Calculated properties

Formula & Case & Theory & Remark & Result \\
\hline
clean Cu(110) surface & reaction Ru(EtCp)2 → C14H17Ru* + H* (by C-H scission; Ru(EtCp)2 = bis(ethylcyclopentadienyl)ruthenium) at a full inhibitor layer of (dimethylamino)trimethylsilane (bound by SiMe3(NMe2) → SiC5H14N* + ½ H2; 1.9 per nm²), 1.08 nm² cell & optB88-vdW//r2SCAN+rVV10 & not checked against measurements & ΔETS (vs. separated reactants) 1.13 eV; surface reaction barrier starting from the adsorbed state 2.13 eV; change in transition-state energy on inhibition, inhibited minus uninhibited, most favourable site on each surface 1.21 eV; ΔE_rxn (separated reactants → adsorbed products) 0.26 eV \\
amorphous Si3N4 with 4.3 NH2 and 4.3 NH per nm² & reaction N-H* + Hf(NMe2)4 → N-Hf(NMe2)3* + HNMe2 (Hf(NMe2)4 = tetrakis(dimethylamido)hafnium) at a full inhibitor layer of benzoic acid (bound by PhCOOH + NH2* → C7H5O2* + NH3; 4.3 per nm²), less one molecule per cell,, 1.16 nm² cell & ωB97M-V//r2SCAN+rVV10 & not checked against measurements; a higher saddle may lie on the way; its edge-sharing tetrahedra may be unusually reactive; one patch of a glass that a learned potential made; the slab has a lower form & ΔETS (vs. separated reactants) 2.60 eV; surface reaction barrier starting from the adsorbed state 3.42 eV; change in transition-state energy on inhibition, inhibited minus uninhibited, most favourable site on each surface 3.58 eV \\
amorphous Ta2O5 surface bearing 4.7 OH groups per nm² & reaction Ru(tmm)(CO)3 → Ru(tmm)(CO)2* + CO (Ru(tmm)(CO)3 = tricarbonyl(trimethylenemethane)ruthenium) at a full inhibitor layer of butylphosphonic acid (bound by BuPO3H2 + OH* → PC4H10O3* + H2O; 4.7 per nm²), 1.27 nm² cell & HSE06-D3(BJ)//r2SCAN+rVV10 & not checked against measurements; a structure isn't fully relaxed; from a constrained structure, not a true saddle; one patch of a glass that a learned potential made; other bonds change too; the inhibitors move aside, over an unknown barrier; the slab has a lower form & ΔETS (vs. separated reactants) 9.89 eV; surface reaction barrier starting from the adsorbed state 10.40 eV; change in transition-state energy on inhibition, inhibited minus uninhibited, most favourable site on each surface 9.24 eV \\
Ru(0001), with a quarter layer of O in hcp hollows (2×2) & reaction Ru(tmm)(CO)3 → Ru(tmm)(CO)2* + CO* (Ru(tmm)(CO)3 = tricarbonyl(trimethylenemethane)ruthenium) at a full inhibitor layer of (dimethylamino)trimethylsilane (bound by SiMe3(NMe2) → SiC3H9* + C2H6N*; 1.1 per nm²), 1.76 nm² cell & r2SCAN+rVV10 & not checked against measurements; a higher saddle may lie on the way; from a constrained structure, not a true saddle; the inhibitors move aside, over an unknown barrier & ΔETS (vs. separated reactants) -1.74 eV; surface reaction barrier starting from the adsorbed state 0.47 eV; change in transition-state energy on inhibition, inhibited minus uninhibited, most favourable site on each surface 1.08 eV \\